According to rev-vdW-DF2, the formation of adsorbed 1,3-cyclohexadiene and O* from cyclo[CH(O)CHCH2CH2CHCH]* on Ir(211) (chd: 1,3-cyclohexadiene) has a dTS(O-C), breaking bond of 1.90 Å, an abs(ν_imag) at the TS, rigid slab of 266 cm-1, a Q_ads^TS (Bader, net) of -0.65 e and a zero-point vibrational energy correction to the forward reaction barrier of -0.04 eV.